Computed values

Q: What does r²SCAN+rVV10//rev-vdW-DF2 give for the reaction C2H4* → 2 CH2* on Si-terminated NiSi2(111) (remark: the same calculation in rev-vdW-DF2 missed its lab check; the barrier may be too low, as DFT didn't follow the whole path)?
A: The energy barrier for the surface reaction from the adsorbed initial state is 1.68 eV and the TS energy vs. gas-phase reactant is 0.37 eV.

Task: estimate the optB88-vdW//rev-vdW-DF2 result for the reaction MoO(NH2)Cl* → MoO(NH)Cl* + H* on Mo/N-terminated β-Mo2N(001) (remark: the same calculation in rev-vdW-DF2 missed its lab check).
Answer: energy barrier for the surface reaction from the adsorbed initial state 1.40 eV

Q: What does optB88-vdW//rev-vdW-DF2 give for the reaction acac* → CH3C(O)CHC(CH2)O* + H* on Ni/Si-terminated NiSi(010) (axes b < a < c) (acac: acetylacetonate) (remark: the same calculation in rev-vdW-DF2 missed its lab check)?
A: The energy barrier for the surface reaction from the adsorbed initial state is 1.17 eV.

Task: estimate the rev-vdW-DF2 result for MoHOF3(a) → MoOF3(a) + H(a) on the Mo(110) facet (remark: this method missed its lab check).
Answer: energy barrier for the surface reaction from the adsorbed initial state 0.27 eV

Task: estimate the rev-vdW-DF2 result for the reaction Al(acac)(CH3)2* → Al(acac)(CH3)* + CH3* on Rh(211) (acac: acetylacetonate) (remark: this method missed its lab check; an earlier saddle may be higher; the top lies below the separated reactants or products).
Answer: energy barrier for the surface reaction from the adsorbed initial state -0.04 eV and TS energy vs. gas-phase reactant -2.28 eV

Task: estimate the r²SCAN+rVV10//rev-vdW-DF2 result for MoO(OH)Cl2* → MoO2Cl2* + H* on the Si-terminated (10-11) surface of hexagonal MoSi2 (remark: the same calculation in rev-vdW-DF2 missed its lab check).
Answer: energy barrier for the surface reaction from the adsorbed initial state 0.66 eV

Q: What does RPBE//rev-vdW-DF2 give for the reaction CH3* → CH2* + H* on Al-terminated RuAl(100) precovered with 7.4 CH3 per nm² (1.07 nm² cell) (remark: the layer rearranges into a higher form than its reference, and a lower one may exist)?
A: The energy barrier for the surface reaction from the adsorbed initial state is 1.58 eV.

Task: estimate the optB88-vdW//rev-vdW-DF2 result for the reaction cyclo[CCH(O)CH2CH2CHCH]* → cyclo[CCH(O)CH2CHCHCH]* + H* on Ru(10-11) (remark: the same calculation in rev-vdW-DF2 missed its lab check).
Answer: energy barrier for the surface reaction from the adsorbed initial state 0.38 eV

Task: estimate the rev-vdW-DF2 result for the elementary step SiHI* → SiI* + H* on the Si-terminated (011) surface of MnP-type RhSi (axes b < a < c) (remark: this method missed its lab check).
Answer: energy barrier for the surface reaction from the adsorbed initial state 0.30 eV

Q: What does rev-vdW-DF2 give for the reaction Ni(dmap)* → Ni(CH3N(CH3)CH2C(CH3)O)* + H* on Ni(111) (dmap: 1-dimethylamino-2-propoxide) (remark: this method missed its lab check)?
A: The energy barrier for the surface reaction from the adsorbed initial state is 0.90 eV.

Task: estimate the rev-vdW-DF2 result for SiH* → H* + Si* on Ir(111) (remark: this method missed its lab check; the saddle is mainly another motion than the bond's breaking).
Answer: energy barrier for the surface reaction from the adsorbed initial state 0.69 eV

Q: What does optB88-vdW//rev-vdW-DF2 give for the reaction AlH3(N(CH3)3)* → AlH2(N(CH3)3)* + H* on Cu(111) (remark: the same calculation in rev-vdW-DF2 missed its lab check; it probably has a faster way to split)?
A: The energy barrier for the surface reaction from the adsorbed initial state is 0.11 eV and the TS energy vs. gas-phase reactant is -1.40 eV.

Task: estimate the rev-vdW-DF2 result for Nb(CO)3* → Nb(CO)2* + CO* on Si-terminated NbSi2(10-12) (remark: this method missed its lab check).
Answer: energy barrier for the surface reaction from the adsorbed initial state 0.28 eV

Task: estimate the optB88-vdW//rev-vdW-DF2 result for H loss from AlH(N(CH3)3)* to form Al(N(CH3)3)* + H* on CoAl(110) (Al/Co-terminated) (remark: the same calculation in rev-vdW-DF2 missed its lab check).
Answer: energy barrier for the surface reaction from the adsorbed initial state 0.04 eV

Q: What does optB88-vdW//rev-vdW-DF2 give for the reaction TaCp(CO)* → Ta(Cp)* + CO* on Si-terminated TaSi2(10-12) (remark: the same calculation in rev-vdW-DF2 missed its lab check; the surface itself rearranges)?
A: The energy barrier for the surface reaction from the adsorbed initial state is 0.60 eV.

Task: estimate the r²SCAN+rVV10//rev-vdW-DF2 result for CH2CCCHCHCHCC(a) → CH2CCCHCHCH(a) + C2(a), IrAl(110), Al/Ir termination (remark: the same calculation in rev-vdW-DF2 missed its lab check).
Answer: energy barrier for the surface reaction from the adsorbed initial state 1.20 eV

Task: estimate the optB88-vdW//rev-vdW-DF2 result for the reaction SiBr* → Br* + Si* on Si/Ti-terminated C54-TiSi2(131) (axes a < b < c) (remark: the same calculation in rev-vdW-DF2 missed its lab check).
Answer: energy barrier for the surface reaction from the adsorbed initial state 0.13 eV

Task: estimate the RPBE//rev-vdW-DF2 result for the reaction CH* → C* + H* on Al-terminated θ-CuAl2(001).
Answer: energy barrier for the surface reaction from the adsorbed initial state 2.26 eV

Q: What does r²SCAN+rVV10//rev-vdW-DF2 give for the reaction Al(CH3CH(CH2)CH3)F* → Al(CH3CH(CH2)CH3)* + F* on Al-terminated γ-TiAl(110) (remark: the same calculation in rev-vdW-DF2 missed its lab check; the slab's lower magnetic state isn't used)?
A: The energy barrier for the surface reaction from the adsorbed initial state is 0.50 eV.

Q: What does rev-vdW-DF2 give for AlH3F* → AlH3* + F* on the Al-terminated Al3Ti(110) surface (remark: this method missed its lab check)?
A: The energy barrier for the surface reaction from the adsorbed initial state is 0.42 eV.

Q: What does optB88-vdW//rev-vdW-DF2 give for the dissociation of adsorbed C2 into 2 C adatoms on W(110) (remark: the same calculation in rev-vdW-DF2 missed its lab check)?
A: The energy barrier for the surface reaction from the adsorbed initial state is 1.89 eV.

Q: What does optB88-vdW//rev-vdW-DF2 give for CH3CHCH(a) → CH3CCH(a) + H(a) on the Co(0001) facet (remark: the same calculation in rev-vdW-DF2 missed its lab check)?
A: The energy barrier for the surface reaction from the adsorbed initial state is 0.27 eV.

Q: What does optB88-vdW//rev-vdW-DF2 give for bond scission in SiH2Cl* yielding SiHCl* + H* on Si-terminated HfSi(210) (axes chosen so that b < c < a) (remark: the same calculation in rev-vdW-DF2 missed its lab check)?
A: The energy barrier for the surface reaction from the adsorbed initial state is 0.37 eV.

Q: What does rev-vdW-DF2 give for the reaction SiCl2OCH(CH2N(CH3)2)(CH3)* → SiClOCH(CH2N(CH3)2)(CH3)* + Cl* on Ni-terminated δ-Ni2Si(100) (axes b < a < c) (remark: this method missed its lab check)?
A: The energy barrier for the surface reaction from the adsorbed initial state is 0.22 eV.

Q: What does RPBE//rev-vdW-DF2 give for the decomposition of CH2N* into CH2* and N* over Hf/N-terminated HfN(100) (remark: the program warned about an electronic state)?
A: The energy barrier for the surface reaction from the adsorbed initial state is 1.97 eV.

Task: estimate the r²SCAN+rVV10//rev-vdW-DF2 result for CCCHCC(a) → CHCC(a) + C2(a), NiAl(110), Al/Ni termination (remark: the same calculation in rev-vdW-DF2 missed its lab check).
Answer: energy barrier for the surface reaction from the adsorbed initial state 1.71 eV